Calculated properties

| formula | space group | system | functional | remark | result |
|---|---|---|---|---|---|
| Pd8Pb3Si | P-6m2 | on the lattice of Pd8Ge3Si | DFT (r2SCAN) | - | average distance from each atom to its closest neighbor 2.517 Å; Pb-site bond distance averaged over the first neighbor shell 2.729 Å |
| ScMgSe2I | I-4m2, tetragonal | [001], [100] shear strain component = +2.25% | DFT (PBEsol) | - | average distance from each atom to its closest neighbor 2.647 Å; shortest bond length from I to its first coordination sphere 3.004 Å; distance from iodine to the furthest atom in its first coordination sphere 3.021 Å |
| CdHgPCl | Pmm2 | +2.4% biaxial strain in the (010) plane, other dimensions held | DFT (PBE) | - | average distance from each atom to its closest neighbor 2.551 Å; shortest bond length from Hg to its first coordination sphere 2.445 Å; distance from mercury to the furthest atom in its first coordination sphere 2.445 Å |
| Ti2SnO6 | C2, monoclinic | +1.5% biaxial (001) strain at constant perpendicular cell length | DFT (PBEsol) | - | average distance from each atom to its closest neighbor 1.819 Å; shortest bond length from Ti to its first coordination sphere 1.802 Å; distance from titanium to the furthest atom in its first coordination sphere 1.815 Å |
| YSbTe2Se | - | sheet | DFT (r2SCAN) | - | average distance from each atom to its closest neighbor 2.940 Å; distance between the outermost atomic planes 7.019 Å; lattice constant a 4.281 Å; ⟨dNN⟩ (Y site, 6-fold coordination) 2.996 Å |
| GeBiSbTe4 | - | sheet, +1.2% biaxial strain in its plane | DFT (PBE) | - | average distance from each atom to its closest neighbor 3.006 Å; distance between the outermost atomic planes 11.15 Å; shortest bond length from Ge to its first coordination sphere 2.854 Å; distance from germanium to the furthest atom in its first coordination sphere 2.870 Å |
| CuRuNb2 | P4/mmm, tetragonal | -3% strain along the [001] axis, no transverse cell relaxation | DFT (r2SCAN) | - | average distance from each atom to its closest neighbor 2.693 Å; shortest bond length from Cu to its first coordination sphere 2.691 Å; distance from copper to the furthest atom in its first coordination sphere 3.007 Å |
| WPBr | P-6m2 | on the lattice of WPI | PBE+D3(BJ) | - | average distance from each atom to its closest neighbor 2.560 Å; ⟨dNN⟩ (Br site, 3-fold coordination) 2.672 Å |
| ordered W0.5Mo0.5 | Imma, orthorhombic | +2.4% strain along the [010] axis, no transverse cell relaxation | DFT (PBEsol) | - | average distance from each atom to its closest neighbor 2.720 Å; shortest bond length from W to its first coordination sphere 2.720 Å; distance from tungsten to the furthest atom in its first coordination sphere 2.767 Å |
| In2ScYN4 | Pmmm, orthorhombic | +3% strain along the [001] axis, no transverse cell relaxation | DFT (PBEsol) | - | average distance from each atom to its closest neighbor 2.323 Å; shortest bond length from N to its first coordination sphere 2.294 Å; distance from nitrogen to the furthest atom in its first coordination sphere 2.429 Å |
| MoRe3O12 | P4mm, tetragonal | lattice parameters set to W3MoO12 values | DFT (PBEsol) | - | average distance from each atom to its closest neighbor 1.846 Å; ⟨dNN⟩ (Re site, 5-fold coordination) 1.870 Å |
| CaMnBi2 | P4/nmm | +4.5% shear strain between [110] and [001] | DFT (PBE) | not the ground state | average distance from each atom to its closest neighbor 3.046 Å; shortest bond length from Mn to its first coordination sphere 2.812 Å; distance from manganese to the furthest atom in its first coordination sphere 2.813 Å |
| LaRbS2 | R-3m, rhombohedral | +1.6% strain along the [0001] axis, no transverse cell relaxation | DFT (PBEsol) | - | average distance from each atom to its closest neighbor 3.014 Å; shortest bond length from Rb to its first coordination sphere 3.382 Å; distance from rubidium to the furthest atom in its first coordination sphere 3.382 Å |
| GaRhLi2 | F-43m, cubic | +3% biaxial (001) strain at constant perpendicular cell length | DFT (PBEsol) | - | average distance from each atom to its closest neighbor 2.612 Å; shortest bond length from Li to its first coordination sphere 2.612 Å; distance from lithium to the furthest atom in its first coordination sphere 2.612 Å |
| HfZrSi3Ge | Cm | on the lattice of HfTiSi3Ge | DFT (r2SCAN) | - | average distance from each atom to its closest neighbor 2.532 Å; ⟨dNN⟩ (Zr site, 10-fold coordination) 2.756 Å |
| Cd2Hf3Ca3C2 | P-4m2, tetragonal | +3% biaxial (001) strain at constant perpendicular cell length | DFT (r2SCAN) | - | average distance from each atom to its closest neighbor 2.553 Å; shortest bond length from C to its first coordination sphere 2.183 Å; distance from carbon to the furthest atom in its first coordination sphere 2.670 Å |
| w-BN | P63mc | +1.5% biaxial strain in the (0001) plane, other dimensions held | DFT (PBE) | - | average distance from each atom to its closest neighbor 1.583 Å; shortest bond length from N to its first coordination sphere 1.583 Å; distance from nitrogen to the furthest atom in its first coordination sphere 1.587 Å |
| PdAuSn8 | C222 | -2.25% biaxial strain in the (001) plane, other dimensions held | DFT (r2SCAN) | - | average distance from each atom to its closest neighbor 2.787 Å; shortest bond length from Pd to its first coordination sphere 2.776 Å; distance from palladium to the furthest atom in its first coordination sphere 2.785 Å |
| ScInO3 | R3c, rhombohedral | lattice parameters set to GaScO3 values | DFT (PBE) | - | average distance from each atom to its closest neighbor 2.001 Å; ⟨dNN⟩ (In site, 6-fold coordination) 2.137 Å |
| ZrHfIn4Si2O14 | Cm, monoclinic | lattice parameters set to Y4HfZrSi2O14 values | DFT (LDA) | - | average distance from each atom to its closest neighbor 1.846 Å; ⟨dNN⟩ (In site, 6-fold coordination) 2.229 Å |
| Ti3NbHf2C6 | C2/m, monoclinic | -3.6% biaxial (001) strain at constant perpendicular cell length | DFT (r2SCAN) | - | average distance from each atom to its closest neighbor 2.137 Å; shortest bond length from Ti to its first coordination sphere 2.112 Å; distance from titanium to the furthest atom in its first coordination sphere 2.219 Å |
| Pt2Fe5 | C2/m, monoclinic | lattice parameters set to Fe5Ni2 values | DFT (PBEsol) | doubtful | average distance from each atom to its closest neighbor 2.362 Å; ⟨dNN⟩ (Pt site, 12-fold coordination) 2.539 Å |
| MgCuNi | P3m1, trigonal | lattice parameters set to NiCuIn values | DFT (PBEsol) | - | average distance from each atom to its closest neighbor 2.536 Å; ⟨dNN⟩ (Mg site, 12-fold coordination) 2.793 Å |
| anatase TiO2 | I41/amd | -3% biaxial strain in the (110) plane, other dimensions held | DFT (PBEsol) | - | average distance from each atom to its closest neighbor 1.893 Å; shortest bond length from Ti to its first coordination sphere 1.893 Å; distance from titanium to the furthest atom in its first coordination sphere 1.960 Å |